Compound & Symmetry & Case & Functional & Result \\
\hline
orthorhombic Fe₅Ga₃(110) slab & Cmmm & - & r2SCAN & surface formation energy 1.62 J/m2 \\
trigonal Mg₂In₂Se₅ & P3̄m1 & compare: mixture & RPBE & RPBE equilibrium volume 30.48 Å^3/atom; RPBE formation energy -0.818 eV per atom \\
K2MgGeTe4 & I-42m & - & r²SCAN+rVV10 & theoretical Kane energy parameter of the lowest vertical band-to-band transition 0.00 eV \\
Fe4Ge3As & Pm & - & r2SCAN & largest atomic magnetic moment 2.22 Bohr magnetons; magnetization 0.00 T; absolute spin polarisation at the Fermi level 0.00 %; energetic preference for ferromagnetism over the lowest-lying alternative ordering -21 meV per magnetic atom \\